MgCu5S3Te3 (space group P3m1) by HSE06 (remark: doubtful: it includes the strain energy of another functional's geometry) → heat of formation -0.2 eV atom⁻¹
InAl5PAs5 (space group P3m1) by SevenNet-0 (machine-learned potential) → heat of formation -0.4 eV atom⁻¹
PtNi7Si8 (space group Cm) by r2SCAN → heat of formation -0.5 eV atom⁻¹
Hf2TaZrS8 (space group P3m1) by HSE06 (remark: doubtful: it includes the strain energy of another functional's geometry) → heat of formation -1.6 eV atom⁻¹
ordered Zn0.5Hg0.5S0.25Se0.75 (space group #160) by r2SCAN → heat of formation -0.5 eV atom⁻¹
ordered Mg0.25Hg0.25Zn0.5O (space group #121) by MACE-MPA-0 (machine-learned potential) → heat of formation -1.5 eV atom⁻¹
Mo2WSi2C5 (space group #156) by r2SCAN → heat of formation 0.3 eV atom⁻¹
MoCo3NiSi7 (space group Pmm2) by HSE06 (remark: doubtful: it includes the strain energy of another functional's geometry) → heat of formation -0.3 eV atom⁻¹